DFT results

La2CuAl3 [P6/mmm]; r²SCAN; bulk modulus 62 GPa
Dy₃ScS₆ [Ia-3]; r²SCAN; shear modulus 31 GPa; Young's modulus 80 GPa
Sr8SiTe5Br2 [I4/mmm]; HSE; calculated band gap with spin-orbit coupling 0.50 eV
LaCuAsO [P4/nmm], interstitial He; r²SCAN; change of the cell's net moment with one He atom added 0.00 μB